Calculated properties

Calculations on monoclinic Cs2ZrCl4F2 (C2/m, No. 12) with r2SCAN+rVV10 yield a net magnetic moment μ of 0.00 μB/atom.

Calculations on tetragonal barium carbide (P4/mmm, No. 123) with r2SCAN yield a ΔH_f of 0.08 eV per atom. Measurements on BaC2 (I4/mmm) find a formation enthalpy of -18 kcal/mol, or -0.26 eV/atom (298 K).

With r2SCAN, we obtain for monoclinic NaSr2TcO6 (P21/c, No. 14) a calculated smallest valence-to-conduction band separation at the same k-point of 1.79 eV.

With r2SCAN, we obtain for Cu3AuBe2 (C2221) a volume of 11.3 A^3/atom.